[PBEsol+DMFT] trigonal CoPdNi₄ (space group P3m1), +2.4% uniaxial strain along [11-20], other dimensions held: largest lasting moment of a d shell in the paramagnet = 1.379 μB, largest instantaneous moment of a d shell = 1.816 μB, mass enhancement of the quasiparticles = 2.846
[PBEsol] tetragonal ZrTa₂Ga₄ (space group I4/mmm) (remark: without LO-TO splitting): highest zone-center phonon = 287 cm⁻¹
[PET-OMat-S (machine-learned potential)] monoclinic Ag₃CuIn₂ (space group Pm), +1.5% shear strain between [001] and [010] (remark: without LO-TO splitting): highest zone-center phonon = 162 cm⁻¹
[r2SCAN] tetragonal CoNiCd₂ (space group P4/mmm) (remark: doubtful): magnetic moment = 0.4 μB per atom